Calculated properties

compound  system  functional  remark  result
free pair of neutral tellurium and bismuth atoms  lowest electronic state found, relative to the separated-atom limit  scalar-relativistic ωB97M-V  not checked against measurements  pair interaction energy at an interatomic distance of 0.9 Å 605.8 eV; pair interaction energy at an interatomic distance of 1 Å 385.6 eV; pair interaction energy at an interatomic distance of 1.1 Å 248.0 eV
free pair of neutral silver and lanthanum atoms  lowest electronic state found, relative to the separated-atom limit  scalar-relativistic ωB97M-V  not checked against measurements  pair interaction energy at an interatomic distance of 1.4 Å 45.26 eV; pair interaction energy at an interatomic distance of 1.5 Å 29.60 eV; pair interaction energy at an interatomic distance of 1.6 Å 19.36 eV; pair interaction energy at an interatomic distance of 1.8 Å 8.154 eV; pair interaction energy at an interatomic distance of 2 Å 3.145 eV; pair interaction energy at an interatomic distance of 2.2 Å 0.711 eV
free pair of neutral aluminum and copper atoms  lowest electronic state found, relative to the separated-atom limit  scalar-relativistic r2SCAN  not checked against measurements  pair interaction energy at an interatomic distance of 0.5 Å 741.7 eV; pair interaction energy at an interatomic distance of 0.6 Å 428.3 eV; pair interaction energy at an interatomic distance of 0.7 Å 257.2 eV; pair interaction energy at an interatomic distance of 0.8 Å 150.9 eV; pair interaction energy at an interatomic distance of 0.9 Å 89.00 eV; pair interaction energy at an interatomic distance of 1 Å 53.82 eV
an isolated pair of neutral Mg and La atoms  lowest electronic state found, relative to the separate atoms  scalar-relativistic ωB97M-V  not checked against measurements  pair interaction energy at an interatomic distance of 0.6 Å 729.3 eV; pair interaction energy at an interatomic distance of 0.7 Å 441.2 eV; pair interaction energy at an interatomic distance of 0.8 Å 273.1 eV; pair interaction energy at an interatomic distance of 0.9 Å 177.3 eV; pair interaction energy at an interatomic distance of 1 Å 121.6 eV; pair interaction energy at an interatomic distance of 1.1 Å 87.00 eV
free pair of neutral antimony and cesium atoms  lowest electronic state found, relative to the separated-atom limit  scalar-relativistic CCSD(T)  not checked against measurements  pair interaction energy at an interatomic distance of 0.45 Å 5061.9 eV; pair interaction energy at an interatomic distance of 0.5 Å 3739.0 eV; pair interaction energy at an interatomic distance of 0.6 Å 2090.8 eV; pair interaction energy at an interatomic distance of 0.7 Å 1252.1 eV; pair interaction energy at an interatomic distance of 0.8 Å 801.1 eV; pair interaction energy at an interatomic distance of 0.9 Å 514.1 eV
an isolated pair of neutral Al and Si atoms  lowest electronic state found, relative to the separate atoms  scalar-relativistic PBE0  not checked against measurements  pair interaction energy at an interatomic distance of 1.5 Å 7.332 eV; pair interaction energy at an interatomic distance of 1.6 Å 4.230 eV; pair interaction energy at an interatomic distance of 1.8 Å 0.512 eV; pair interaction energy at an interatomic distance of 2 Å -1.514 eV; pair interaction energy at an interatomic distance of 2.2 Å -2.404 eV
free pair of neutral arsenic and iridium atoms  lowest electronic state found, relative to the separated-atom limit  scalar-relativistic Hartree-Fock  not checked against measurements; lacks spin-orbit coupling, which matters here  pair interaction energy at an interatomic distance of 1.6 Å 11.22 eV; pair interaction energy at an interatomic distance of 1.8 Å 3.795 eV; pair interaction energy at an interatomic distance of 2 Å 0.827 eV
free pair of neutral nitrogen and titanium atoms  lowest electronic state found, relative to the separated-atom limit  scalar-relativistic ωB97M-V  not checked against measurements  pair interaction energy at an interatomic distance of 0.35 Å 963.8 eV; pair interaction energy at an interatomic distance of 0.4 Å 698.7 eV; pair interaction energy at an interatomic distance of 0.45 Å 519.9 eV; pair interaction energy at an interatomic distance of 0.5 Å 388.0 eV; pair interaction energy at an interatomic distance of 0.6 Å 211.7 eV; pair interaction energy at an interatomic distance of 0.7 Å 115.0 eV
free pair of neutral argon and platinum atoms  lowest electronic state found, relative to the separated-atom limit  scalar-relativistic PBE0  not checked against measurements; lacks spin-orbit coupling, which matters here  pair interaction energy at an interatomic distance of 2.8 Å 0.054 eV
free pair of neutral aluminum and thallium atoms  lowest electronic state found, relative to the separated-atom limit  scalar-relativistic PBE0  not checked against measurements  pair interaction energy at an interatomic distance of 0.25 Å 9874.4 eV; pair interaction energy at an interatomic distance of 0.3 Å 6342.3 eV; pair interaction energy at an interatomic distance of 0.35 Å 4280.1 eV; pair interaction energy at an interatomic distance of 0.4 Å 2991.7 eV; pair interaction energy at an interatomic distance of 0.45 Å 2136.1 eV; pair interaction energy at an interatomic distance of 0.5 Å 1552.5 eV
free pair of neutral hydrogen and helium atoms  lowest electronic state found, relative to the separated-atom limit  scalar-relativistic MP2  not checked against measurements  pair interaction energy at an interatomic distance of 0.6 Å 6.400 eV; pair interaction energy at an interatomic distance of 0.7 Å 4.722 eV; pair interaction energy at an interatomic distance of 0.8 Å 3.562 eV; pair interaction energy at an interatomic distance of 0.9 Å 2.704 eV; pair interaction energy at an interatomic distance of 1 Å 2.051 eV; pair interaction energy at an interatomic distance of 1.1 Å 1.551 eV
an isolated pair of neutral Nb and Re atoms  lowest electronic state found, relative to the separate atoms  scalar-relativistic PBE0  not checked against measurements; lacks spin-orbit coupling, which matters here  pair interaction energy at an interatomic distance of 1.8 Å -2.638 eV; pair interaction energy at an interatomic distance of 2 Å -3.779 eV
free pair of neutral zirconium and indium atoms  lowest electronic state found, relative to the separated-atom limit  scalar-relativistic Hartree-Fock  not checked against measurements  pair interaction energy at an interatomic distance of 0.7 Å 981.8 eV; pair interaction energy at an interatomic distance of 0.8 Å 584.3 eV; pair interaction energy at an interatomic distance of 0.9 Å 357.8 eV; pair interaction energy at an interatomic distance of 1 Å 228.3 eV; pair interaction energy at an interatomic distance of 1.1 Å 150.9 eV; pair interaction energy at an interatomic distance of 1.2 Å 102.2 eV
an isolated pair of neutral P and La atoms  lowest electronic state found, relative to the separate atoms  scalar-relativistic ωB97M-V  not checked against measurements  pair interaction energy at an interatomic distance of 1.2 Å 70.90 eV; pair interaction energy at an interatomic distance of 1.3 Å 46.77 eV; pair interaction energy at an interatomic distance of 1.4 Å 29.79 eV; pair interaction energy at an interatomic distance of 1.5 Å 18.10 eV; pair interaction energy at an interatomic distance of 1.6 Å 10.24 eV; pair interaction energy at an interatomic distance of 1.8 Å 1.430 eV
free pair of neutral vanadium and bromine atoms  lowest electronic state found, relative to the separated-atom limit  scalar-relativistic ωB97M-V  not checked against measurements  pair interaction energy at an interatomic distance of 1.2 Å 49.24 eV; pair interaction energy at an interatomic distance of 1.3 Å 31.29 eV; pair interaction energy at an interatomic distance of 1.4 Å 19.49 eV; pair interaction energy at an interatomic distance of 1.5 Å 11.58 eV; pair interaction energy at an interatomic distance of 1.6 Å 6.259 eV; pair interaction energy at an interatomic distance of 1.8 Å 0.277 eV
free pair of neutral lanthanum and thallium atoms  lowest electronic state found, relative to the separated-atom limit  scalar-relativistic MP2  not checked against measurements; lacks spin-orbit coupling, which matters here  pair interaction energy at an interatomic distance of 2 Å 7.093 eV; pair interaction energy at an interatomic distance of 2.2 Å 2.533 eV; pair interaction energy at an interatomic distance of 2.4 Å 0.392 eV; pair interaction energy at an interatomic distance of 2.6 Å -0.663 eV; pair interaction energy at an interatomic distance of 2.8 Å -1.223 eV
isolated neutral Zr–Zr diatomic system  lowest electronic state found, relative to the separated-atom limit  scalar-relativistic MP2  not checked against measurements  pair interaction energy at an interatomic distance of 0.3 Å 9835.8 eV; pair interaction energy at an interatomic distance of 0.5 Å 2387.3 eV; pair interaction energy at an interatomic distance of 0.6 Å 1313.4 eV; pair interaction energy at an interatomic distance of 0.7 Å 788.1 eV; pair interaction energy at an interatomic distance of 0.8 Å 492.7 eV; pair interaction energy at an interatomic distance of 0.9 Å 310.1 eV
an isolated pair of neutral He and O atoms  lowest electronic state found, relative to the separate atoms  scalar-relativistic LDA  not checked against measurements  pair interaction energy at an interatomic distance of 0.25 Å 273.4 eV; pair interaction energy at an interatomic distance of 0.3 Å 177.0 eV; pair interaction energy at an interatomic distance of 0.35 Å 116.6 eV; pair interaction energy at an interatomic distance of 0.4 Å 77.64 eV; pair interaction energy at an interatomic distance of 0.45 Å 52.06 eV; pair interaction energy at an interatomic distance of 0.5 Å 35.04 eV
free pair of neutral gallium and lead atoms  lowest electronic state found, relative to the separated-atom limit  scalar-relativistic ωB97M-V  not checked against measurements; lacks spin-orbit coupling, which matters here  pair interaction energy at an interatomic distance of 1.1 Å 134.5 eV; pair interaction energy at an interatomic distance of 1.2 Å 85.05 eV; pair interaction energy at an interatomic distance of 1.3 Å 54.37 eV; pair interaction energy at an interatomic distance of 1.4 Å 34.96 eV; pair interaction energy at an interatomic distance of 1.5 Å 22.48 eV; pair interaction energy at an interatomic distance of 1.6 Å 14.33 eV
free pair of neutral ruthenium and iodine atoms  lowest electronic state found, relative to the separated-atom limit  scalar-relativistic LDA  not checked against measurements  pair interaction energy at an interatomic distance of 0.8 Å 643.6 eV; pair interaction energy at an interatomic distance of 0.9 Å 405.3 eV; pair interaction energy at an interatomic distance of 1 Å 261.7 eV; pair interaction energy at an interatomic distance of 1.1 Å 170.1 eV; pair interaction energy at an interatomic distance of 1.2 Å 109.7 eV; pair interaction energy at an interatomic distance of 1.3 Å 70.30 eV
free pair of neutral zirconium and lanthanum atoms  lowest electronic state found, relative to the separated-atom limit  scalar-relativistic LDA  not checked against measurements  pair interaction energy at an interatomic distance of 0.8 Å 619.2 eV; pair interaction energy at an interatomic distance of 0.9 Å 392.5 eV; pair interaction energy at an interatomic distance of 1 Å 256.5 eV; pair interaction energy at an interatomic distance of 1.1 Å 168.6 eV; pair interaction energy at an interatomic distance of 1.2 Å 110.8 eV; pair interaction energy at an interatomic distance of 1.3 Å 72.58 eV
an isolated pair of neutral Cr and Au atoms  lowest electronic state found, relative to the separate atoms  scalar-relativistic r2SCAN  not checked against measurements  pair interaction energy at an interatomic distance of 2.2 Å -1.923 eV
free pair of neutral nickel and tantalum atoms  lowest electronic state found, relative to the separated-atom limit  scalar-relativistic r2SCAN  not checked against measurements  pair interaction energy at an interatomic distance of 0.35 Å 7308.4 eV; pair interaction energy at an interatomic distance of 0.4 Å 4916.8 eV; pair interaction energy at an interatomic distance of 0.45 Å 3418.3 eV; pair interaction energy at an interatomic distance of 0.5 Å 2443.5 eV; pair interaction energy at an interatomic distance of 0.6 Å 1305.5 eV; pair interaction energy at an interatomic distance of 0.7 Å 705.1 eV
free pair of neutral oxygen and lead atoms  lowest electronic state found, relative to the separated-atom limit  scalar-relativistic LDA  not checked against measurements; lacks spin-orbit coupling, which matters here  pair interaction energy at an interatomic distance of 1.5 Å -1.173 eV; pair interaction energy at an interatomic distance of 1.6 Å -4.124 eV; pair interaction energy at an interatomic distance of 1.8 Å -6.498 eV